vanadium pentoxide (V2O5) (space group P-1) by DFT (r2SCAN) => 11 component of the elastic stiffness tensor in Voigt notation 81.9 GPa, 12 component of the elastic stiffness tensor in Voigt notation 37.5 GPa, 13 component of the elastic stiffness tensor in Voigt notation 22.9 GPa, 22 component of the elastic stiffness tensor in Voigt notation 102 GPa, 23 component of the elastic stiffness tensor in Voigt notation 53.7 GPa, 33 component of the elastic stiffness tensor in Voigt notation 144 GPa
Ag3SrF12 (space group R-3c) by DFT (r2SCAN) => ΔE_f -1.64 eV atom⁻¹
TmNi4Cd (space group F-43m) by DFT (r2SCAN) => interband ε_2 at 0.5 eV 74, interband ε_2 at 0.75 eV 76, interband ε_2 at 1 eV 40, interband ε_2 at 1.25 eV 41, interband ε_2 at 1.5 eV 32, interband ε_2 at 2 eV 17
YBa2CsBr8 (space group P2/m) by hybrid DFT (HSE06) => theoretical band-gap energy 4.82 eV